First-principles data

Calculations on Ge2HN3 (Cmc2_1, orthorhombic) with r²SCAN shifted to the HSE06 gap yield a refractive index at 589 nm (along a) of 2.00, a refractive index at 589 nm (along b) of 2.03 and a refractive index at 589 nm (along c) of 2.02. Calculations on CeNaSe4 (P4/nbm, tetragonal) with r²SCAN+rVV10 shifted to the HSE06 gap yield a refractive index at 589 nm (across c) of 3.63 and a refractive index at 589 nm (along c) of 2.54. Calculations on Ruddlesden-Popper MnO4Sr2 with r²SCAN+U shifted to the HSE06 gap yield a refractive index at 589 nm (across c) of 2.40 and a refractive index at 589 nm (along c) of 2.33. Calculations on SnCl2·2H2O (P2_1/c, monoclinic) with r²SCAN+rVV10 shifted to the HSE06 gap yield a refractive index at 589 nm (perpendicular to the bc plane) of 1.82, a refractive index at 589 nm (along b) of 1.95 and a refractive index at 589 nm (along c) of 1.97. With r²SCAN shifted to the HSE06 gap, we obtain for HoNa2PmS4 (P2/m, monoclinic) a refractive index at 589 nm (perpendicular to the ab plane) of 2.24, a refractive index at 589 nm (along b) of 2.39 and a refractive index at 589 nm (along a) of 2.39. Calculations on As2Cs2Zr (Ibam, orthorhombic) with r²SCAN+rVV10 shifted to the HSE06 gap yield a refractive index at 589 nm (along a) of 2.67, a refractive index at 589 nm (along b) of 2.76 and a refractive index at 589 nm (along c) of 1.93. Calculations on BiLa3Rb4S8 (R-3m, rhombohedral) with r²SCAN shifted to the HSE06 gap+SOC yield a refractive index at 589 nm (across c) of 2.51 and a refractive index at 589 nm (along c) of 2.30. With r²SCAN shifted to the HSE06 gap+SOC, we obtain for O4PoSe (Ima2, orthorhombic) a refractive index at 589 nm (along a) of 2.42, a refractive index at 589 nm (along b) of 2.23 and a refractive index at 589 nm (along c) of 2.23. Calculations on C24H36N2O6S2 (P-1, triclinic) with r²SCAN+rVV10 shifted to the HSE06 gap yield a refractive index at 589 nm (at 29° from b) of 1.58, a refractive index at 589 nm (at 28° from a) of 1.84 and a refractive index at 589 nm (at 11° from c) of 2.09. Calculations on C2H10N12O (P-1, triclinic) with r²SCAN+rVV10 shifted to the HSE06 gap yield a refractive index at 589 nm (at 28° from a) of 1.55, a refractive index at 589 nm (at 26° from b) of 1.88 and a refractive index at 589 nm (at 12° from c) of 1.92. Calculations on CrCsO7P2 (P2_1/c, monoclinic) with r²SCAN+U shifted to the HSE06 gap yield a refractive index at 589 nm (at 34° from c) of 1.68, a refractive index at 589 nm (at 49° from a) of 1.70 and a refractive index at 589 nm (along b) of 1.71. Calculations on CaZr4N6 (Cmcm) with r²SCAN shifted to the HSE06 gap yield a refractive index at 589 nm (along a) of 3.43, a refractive index at 589 nm (along b) of 3.34 and a refractive index at 589 nm (along c) of 3.01. Calculations on BiInSe3 (Cmc2_1, orthorhombic) with r²SCAN shifted to the HSE06 gap+SOC yield a refractive index at 589 nm (along a) of 4.67, a refractive index at 589 nm (along b) of 4.36 and a refractive index at 589 nm (along c) of 4.12. With r²SCAN+rVV10 shifted to the HSE06 gap, we obtain for La2PdS3 (C2/c) a refractive index at 589 nm (along b) of 3.01, a refractive index at 589 nm (nearly perpendicular to the bc plane) of 3.03 and a refractive index at 589 nm (at 5° from c) of 3.35. Calculations on BaO6Ta2 (P-31m, trigonal) with r²SCAN shifted to the HSE06 gap yield a refractive index at 589 nm (across c) of 1.97 and a refractive index at 589 nm (along c) of 1.90. With r²SCAN+U+rVV10 shifted to the HSE06 gap, we obtain for K2AgVCl6 (C2/m) a refractive index at 589 nm (at 25° from a) of 1.78, a refractive index at 589 nm (along b) of 1.82 and a refractive index at 589 nm (at 11° from c) of 1.92. With r²SCAN shifted to the HSE06 gap, we obtain for CLa2O7Si (P-1, triclinic) a refractive index at 589 nm (at 16° from c) of 1.76, a refractive index at 589 nm (at 34° from b) of 1.84 and a refractive index at 589 nm (at 45° from a) of 1.85. Calculations on Cl4GdK (P-1, triclinic) with r²SCAN+rVV10 shifted to the HSE06 gap yield a refractive index at 589 nm (at 26° from b) of 1.70, a refractive index at 589 nm (at 35° from a) of 1.73 and a refractive index at 589 nm (at 3° from c) of 1.74. With r²SCAN+U+rVV10 shifted to the HSE06 gap, we obtain for Br8InMn2Tl (C2/m, monoclinic) a refractive index at 589 nm (along b) of 2.01, a refractive index at 589 nm (at 33° from a) of 2.03 and a refractive index at 589 nm (at 26° from c) of 2.10. Calculations on S5Sn2Tl2 (C2/c, monoclinic) with r²SCAN+rVV10 shifted to the HSE06 gap yield a refractive index at 589 nm (at 8° from a) of 2.84, a refractive index at 589 nm (along b) of 2.93 and a refractive index at 589 nm (nearly perpendicular to the ab plane) of 3.13. Calculations on Ag2Cs2S2Se2Zr (C2, monoclinic) with r²SCAN+rVV10 shifted to the HSE06 gap yield a refractive index at 589 nm (along b) of 2.33, a refractive index at 589 nm (nearly perpendicular to the ab plane) of 2.40 and a refractive index at 589 nm (at 4° from a) of 2.41. Calculations on K2Se3Zr (Cmcm, orthorhombic) with r²SCAN+rVV10 shifted to the HSE06 gap yield a refractive index at 589 nm (along a) of 2.30, a refractive index at 589 nm (along b) of 2.39 and a refractive index at 589 nm (along c) of 3.20. Calculations on LaMgInTe3 (Cmcm) with r²SCAN+rVV10 shifted to the HSE06 gap yield a refractive index at 589 nm (along a) of 3.60, a refractive index at 589 nm (along b) of 3.47 and a refractive index at 589 nm (along c) of 3.34. With r²SCAN shifted to the HSE06 gap, we obtain for FrRhF4 (C2/c) a refractive index at 589 nm (perpendicular to the bc plane) of 1.73, a refractive index at 589 nm (along c) of 1.97 and a refractive index at 589 nm (along b) of 1.97. With r²SCAN+rVV10 shifted to the HSE06 gap, we obtain for K2AgCdBr5 (Cmc21) a refractive index at 589 nm (along a) of 1.90, a refractive index at 589 nm (along b) of 1.90 and a refractive index at 589 nm (along c) of 1.91. Calculations on C14H11CsO4 (C2/c, monoclinic) with r²SCAN+rVV10 shifted to the HSE06 gap yield a refractive index at 589 nm (along b) of 1.67, a refractive index at 589 nm (nearly perpendicular to the ab plane) of 1.71 and a refractive index at 589 nm (at 10° from a) of 1.91. Calculations on AgNb2O6 (P2_1/c, monoclinic) with r²SCAN shifted to the HSE06 gap yield a refractive index at 589 nm (along b) of 2.18, a refractive index at 589 nm (at 8° from a) of 2.31 and a refractive index at 589 nm (nearly perpendicular to the ab plane) of 2.19. With r²SCAN+rVV10 shifted to the HSE06 gap, we obtain for C6H14Mo2N2O8S4Zn (P2_1, monoclinic) a refractive index at 589 nm (along b) of 1.96, a refractive index at 589 nm (at 51° from c) of 1.97 and a refractive index at 589 nm (at 32° from a) of 2.16. With r²SCAN+rVV10 shifted to the HSE06 gap, we obtain for Cs2Np2S6U (C2/m, monoclinic) a refractive index at 589 nm (at 3° from b) of 2.37, a refractive index at 589 nm (perpendicular to the ab plane) of 2.13 and a refractive index at 589 nm (at 4° from a) of 2.87. Calculations on F4In2Pb (I4/mmm, tetragonal) with r²SCAN+rVV10 shifted to the HSE06 gap yield a refractive index at 589 nm (across c) of 3.07 and a refractive index at 589 nm (along c) of 2.27. With r²SCAN shifted to the HSE06 gap, we obtain for F7FrHg3 (C2/m, monoclinic) a refractive index at 589 nm (at 36° from a) of 1.76, a refractive index at 589 nm (at 19° from c) of 1.79 and a refractive index at 589 nm (along b) of 1.80. Calculations on defect chalcopyrite Ga2HgTe4 with r²SCAN+rVV10 shifted to the HSE06 gap yield a refractive index at 589 nm (across c) of 3.76 and a refractive index at 589 nm (along c) of 3.87.